## MnNi$_{2}$ (I4$_{1}$/amd, No. 141), metal: Zn, role: anode
r2SCAN meta-GGA results
mean discharge potential against zinc with a lower cut-off of 0.05 V: 0.07 V
specific capacity for zinc down to 0.05 V: 3733 mAh/g
ΔV/V (Zn half-cell, discharged to 0.05 V): 477 %